{"formula": "free-standing 2H-MoSe₂ monolayer containing Fe_Mo beside V_Se", "xc": "HSE06", "remark": "such sites, shapes and spins missed their lab check", "distance from the Fe atom to its nearest neighbour, Se (charge +1) [Å]": 2.42, "Bader charge of the Fe atom (charge +1) [e]": 0.74, "distance from the Fe atom to its nearest neighbour, Se (charge 0) [Å]": 2.38, "Bader charge of the Fe atom (charge 0) [e]": 0.74, "distance from the Fe atom to its nearest neighbour, Se (charge -1) [Å]": 2.38, "Bader charge of the Fe atom (charge -1) [e]": 0.74}